First-principles data

Crystal; Space group; Method; Remark; Result
YSbO3; R3m; DFT (r2SCAN); -; theoretical energy band gap 4.00 eV
BaGaO(BO₃); Pccn; r²SCAN shifted to the HSE06 gap; -; "direct optical absorption onset E_onset at 1 μm⁻¹ 6.17 eV; theoretical absorption onset relative to the band gap 0.41 eV; direct optical absorption onset E_onset at 10 μm⁻¹ 6.84 eV; 589 nm absorption coefficient due to k-conserving transitions 0.00 per μm; photovoltaic efficiency limit of a 0.5 μm film from direct optical transitions 0.0 %"
K₆CoSe₄; P6₃mc; r²SCAN+rVV10; -; "density of states effective mass for electrons 2.1 m₀; electron effective density of states (Nc) at 300 K 7.4e+19 per cm³; gap to the next-higher conduction band in the same spin channel 0.17 eV; effective mass of holes 22 m₀; DOS effective mass m*_DOS (holes) 15 m₀; effective DOS Nv (T = 300 K) 1.5e+21 per cm³"
ScNi7; P-6m2; DFT (r2SCAN); -; "lightness (L*) 81; a* value 2; CIELAB yellow-blue coordinate b* 8; C*ab 8"
Ni₂Pd₃Pt; C2/m; DFT (r2SCAN); -; "electron occupation of the 3d subshell per nickel atom 8.7; DOS-weighted average of E − EF over occupied Ni 3d states -2.19 eV; electron occupation of the 4d subshell per palladium atom 9.3; DOS-weighted average of E − EF over occupied Pd 4d states -2.76 eV; electron occupation of the 5d subshell per platinum atom 9.0; DOS-weighted average of E − EF over occupied Pt 5d states -3.56 eV"
YSc2Rh; Cmcm; DFT (r2SCAN); -; mean atomic volume 23.2 Å^3/atom
Nb2V; I4/mmm; DFT (r2SCAN); -; heat of formation 0.03 eV per atom
Y₆GaAs₂; P6̄2m; r²SCAN+rVV10; -; "logarithmic derivative of the magnetic moment with respect to volume 0.39; incompressibility K 68.3 GPa"
Ba3SrZn8; P3m1; DFT (r2SCAN); -; "interband ε2 at 3 eV 12; interband ε2 at 5 eV 4.0"
Ba8In3Ga2; Cmmm; DFT (r2SCAN); -; "Ba 5d PDOS at EF (states/eV/Ba atom) 0.49; In 5s PDOS at EF (states/eV/In atom) 0.014; In 5p PDOS at EF (states/eV/In atom) 0.91; Ga 4s PDOS at EF (states/eV/Ga atom) 0.011; Ga 4p PDOS at EF (states/eV/Ga atom) 1.42"
2H-chromium diselenide; -; r²SCAN+rVV10; -; "conduction-band effective mass parallel to the ab plane 1.1 m₀; electron effective mass along c 6.7 m₀"
TiTaNiAu; P4mm; DFT (r2SCAN); -; "reflectance at a wavelength of 450 nm 58 %; reflectance at a wavelength of 550 nm 59 %; reflectance at a wavelength of 633 nm 57 %; reflectance at a wavelength of 650 nm 58 %"
PtGeAs; Pbca; DFT (r2SCAN); -; "electron occupation of the 4s subshell per arsenic atom 1.7; occupied As 4s band center relative to the valence band maximum -11.26 eV; electron occupation of the 4p subshell per arsenic atom 3.4; occupied As 4p band center relative to the valence band maximum -3.68 eV"
Na₃CeBi₃Se₈; R3̄m; r²SCAN+rVV10; -; "Ce–Se nearest-neighbor distance 2.87 Å; Bi–Se nearest-neighbor distance 2.93 Å; Na–Se nearest-neighbor distance 3.00 Å"
Li3TlTiS4; P-43m; r²SCAN+rVV10 shifted to the HSE06 gap; -; "static refractive index n(0) 2.15; ε_inf 4.60; RI at 589 nm 2.27; Abbe no. 12; direct optical absorption onset E_onset at 1 μm⁻¹ 3.60 eV; theoretical absorption onset relative to the band gap 0.00 eV"
Ta₆CrRu; I4/mmm; DFT (r2SCAN); -; "reflectance at a wavelength of 450 nm 55 %; reflectance at a wavelength of 550 nm 55 %; reflectance at a wavelength of 633 nm 57 %; reflectance at a wavelength of 650 nm 58 %"
LaMnSi; P4/nmm; DFT (r2SCAN); -; ρλ product along the least favorable axis 90.0 ×10⁻¹⁶ Ω m²
PrHBr₂; R3m; hybrid DFT (HSE06); 4f levels left out; theoretical minimum direct band gap 4.62 eV
ScHf₂B₆; P6/mmm; DFT (r2SCAN); -; "interband ε2 at 0.5 eV 5.7; interband ε2 at 0.75 eV 7.3; interband ε2 at 1 eV 5.5; interband ε2 at 1.25 eV 7.1; interband ε2 at 1.5 eV 10; interband ε2 at 2 eV 14"
Mg₃Ag₄Ga; Immm; DFT (r2SCAN); -; "reflectance at a wavelength of 450 nm 76 %; reflectance at a wavelength of 550 nm 76 %; reflectance at a wavelength of 633 nm 77 %; reflectance at a wavelength of 650 nm 77 %"
C₂₄H₂₄Cl₆Cu₂N₄O₈; P1̄; hybrid DFT (HSE06); -; theoretical minimum direct band gap 3.82 eV
WMn₄Al₃; P4/mmm; DFT (r2SCAN); -; largest on-site spin moment (sphere-integrated) 3.14 Bohr magnetons
Sr₅Cr₃O₁₂F; P2₁; r²SCAN+U; -; net magnetization 0.14 Bohr magnetons per atom
NaMgMnBr₅; C2/c; hybrid DFT (HSE06); -; theoretical minimum direct band gap 4.70 eV
Y₁₂Rh₆Sn; Im3̄; DFT (r2SCAN); -; D(EF) with spin-orbit interaction 0.13 per eV per atom
SrTeO3; C2; DFT (r2SCAN); -; "avg. Bader charge (Sr) 1.67 e; avg. Bader charge (Te) 2.24 e; avg. Bader charge (O) -1.30 e"
ScZn₁₁Ge; C2/m; DFT (r2SCAN); -; "electron occupation of the 4p subshell per germanium atom 4.0; DOS-weighted average of E − EF over occupied Ge 4p states -4.45 eV"
Ca₅MnBr₁₂; C2/m; r²SCAN+U+rVV10; -; "principal component of the electric field gradient at the manganese site 0.62 ×10²¹ V/m²; EFG asymmetry parameter η at the Mn site 0.01; absolute value of eQV_zz/h at the manganese nucleus 4.95 MHz; highest nuclear quadrupole resonance frequency of manganese 1.49 MHz"
AgO; P21/c; DFT (r2SCAN); -; "electron occupation of the 4d subshell per silver atom 9.4; occupied Ag 4d band center relative to the valence band maximum -3.57 eV; electron occupation of the 2p subshell per oxygen atom 5.0; occupied O 2p band center relative to the valence band maximum -3.59 eV"
ZrMoGe; Pnma; DFT (r2SCAN); -; average interband ε₂ between 800 and 2500 nm 36
TiMn₃Ga₂C₂; P3m1; DFT (r2SCAN); -; "Ti 3d PDOS at EF (states/eV/Ti atom) 0.82; Mn 3d PDOS at EF (states/eV/Mn atom) 0.48; Ga 4s PDOS at EF (states/eV/Ga atom) 0.009; Ga 4p PDOS at EF (states/eV/Ga atom) 0.12; C 2p PDOS at EF (states/eV/C atom) 0.049"
Ca2Pt4GaSn3; P-4m2; DFT (r2SCAN); -; "unscreened Drude ħω_p 4.67 eV; lowest principal unscreened plasma frequency 2.56 eV; lowest plasmon frequency 12.85 eV; −Re(ε)/Im(ε) at a wavelength of 633 nm 0.80; solar absorptance of an opaque sample 34 %; visible transmittance T_vis at a film thickness of 10 nm 39 %"